Compound & Space group & Method & Distance to the next valence band [eV] \\
\hline
Cs2B12Cl12 & R-3 & r²SCAN & 0.03 \\